Calculated properties

The reaction SiCl2(g) + Cl* → SiCl3* (insertion in a surface bond) at a surface Si atom on Si(001)-2x1:Cl (surface supercell of 2.36 nm²) was studied in ωB97M-V//r2SCAN+rVV10 (remark: not checked against measurements), where its forward reaction barrier from the adsorbed state equals 0.53 eV, its energy of the transition state above the separated reactants equals 0.21 eV, its reverse reaction barrier equals 1.72 eV and its max(Ej − Ei) over all states i and later states j of the reaction path equals 0.53 eV. Within HSE06-D3(BJ)//r2SCAN+rVV10, the reaction acetone → C3H6O(CH3)* (in which the surface's Si-C bond parts, with what it took from the surface in brackets) on methyl-terminated amorphous SiO₂ with residual OH (2.8 Si-CH₃ and 1.4 OH per nm²), a model of SiOCH (supercell area of 1.45 nm²) (remark: r2SCAN+rVV10 missed its lab check on barriers; one patch of a glass that a learned potential made; the slab may have a lower form) is found to have a transition-state energy relative to the adsorbed state of 3.17 eV and a saddle-point energy relative to the isolated reactants of 2.31 eV.